PBEsol predicts that gallium bismide (GaBi) (P4/nmm) has an energy of formation of 0.04 eV per atom.
LAK predicts that AlRhRuNb (P4mm) (remark: doubtful: it includes the strain energy of another functional's geometry) has an energy of formation of -0.68 eV per atom.
LDA predicts that Mg2HgZnS4 (R3m) (remark: doubtful: it includes the strain energy of another functional's geometry) has an energy of formation of -1.01 eV per atom.
LDA predicts that ordered Sn₀.₂Si₀.₄Ge₀.₄ (Cm) (remark: doubtful: it includes the strain energy of another functional's geometry) has an energy of formation of 0.06 eV per atom.
LDA predicts that AlGa₂MgLa (I-4m2) has an energy of formation of -0.52 eV per atom.
r²SCAN gives AlSc₂CaO (P4/mmm) an energy of formation of -1.46 eV per atom.
r²SCAN predicts that Ag₂BaGe₃ (P6/mmm) has an energy of formation of -0.14 eV per atom.
LDA gives ordered Sn₀.₂₅Si₀.₂₅Ge₀.₅ (C2/m) (remark: doubtful: it includes the strain energy of another functional's geometry) an energy of formation of 0.06 eV per atom.
PBEsol gives CdLiAgO₂ (P3m1) an energy of formation of -0.82 eV per atom.
r²SCAN predicts that AuAgBa₂Sb₂ (Pc) has an energy of formation of -0.96 eV per atom.
WC gives Ga₂Pt₄Ca₃Sr (C2) (remark: doubtful: it includes the strain energy of another functional's geometry) an energy of formation of -0.90 eV per atom.
HSE06 gives MgScBa (Imma) (remark: doubtful: it includes the strain energy of another functional's geometry) an energy of formation of 0.15 eV per atom.